Calculated properties

compound	symmetry	system	theory	average electron effective mass [m_e]
scandium aluminate (ScAlO3)	No. 8	-	DFT-PBEsol	0.71
BaSrZr2O6	No. 51	2/2 superlattice	DFT-PBE	0.52
Al2LaYO6	R32	1 + 1 superlattice	DFT-PBEsol	1.25
HfGeZr2O8	No. 1	1/1 superlattice	DFT-PBE	2.89